Calculated properties

Al(C₂H₅) on Al-terminated Al₃Ti(110) with 10.7 C atoms per nm² preadsorbed, surface cell area 1.4 nm²; rev-vdW-DF2 (remark: the surface itself rearranges; the layer has a lower arrangement that the search missed; may include a further rebuilding of the surface); work function change on adsorption 0.03 eV; highest harmonic wavenumber of the adsorbate 2978 cm-1